Calculated properties

HSE06 gives cubic perovskite RbMgF3 a theoretical bandgap energy of 9.6 eV.
HSE06 predicts that KTl3F6 (R-3, no. 148) has a theoretical bandgap energy of 4.7 eV.
HSE06 predicts that LuYWO6 (P-1) has a theoretical bandgap energy of 4.1 eV.
PBE predicts that TlAlTe2 (I-4m2) has a theoretical bandgap energy of 0.4 eV.
HSE06 predicts that CaGaGe (P63/mmc) has a theoretical bandgap energy of 0.0 eV.
HSE06 predicts that Rb2Pb2TeSe2 (C2/c, no. 15) has a theoretical bandgap energy of 1.7 eV.
HSE06 predicts that KNbO3 (R3m) has a theoretical bandgap energy of 3.9 eV.
HSE06 gives KTlPb2S3 (Pm, no. 6) a theoretical bandgap energy of 1.0 eV.